compound; symmetry; case; functional; result
Mn2GaSb; P4/nmm; (001) surface; r2SCAN; work function 4.74 eV
OsNbO4; Pca21; -; r2SCAN; volume 11.0 Å³ per atom
Mn2SnSiO6; P-1; -; r2SCAN+U+rVV10; formation energy -2.31 eV per atom
Ta4Cr5B8; I4/m; treated as non-magnetic; r2SCAN; "density 10.51 g/cm³; cohesive energy 6.30 eV/atom; states at Fermi level 0.399 per eV per atom"
Rh2RuO6; P42/mnm; double counting: fixed, bands: pbesol, kelvin: 600; PBEsol+DMFT at 600 K with a fixed double counting, paramagnetic; "paramagnet's gap by DMFT 0.0 eV; mass enhancement by DMFT 1.44; electronic heat capacity coefficient γ by DMFT, per formula unit 18.6 mJ/(mol K²); paramagnet's largest lasting local moment along one axis by DMFT 0.62 μB; largest instantaneous local moment along one axis by DMFT 1.70 μB"
HfSbPS6; P-1; -; r2SCAN+rVV10; formation energy -0.75 eV per atom
AuSiNS; Pbca; -; r2SCAN+rVV10; "density 7.01 g/cm³; energy above competing phases 231 meV/atom; cohesive energy 4.65 eV/atom"
Ag2Zn3O4; Pmmm; -; r2SCAN; formation energy -1.11 eV per atom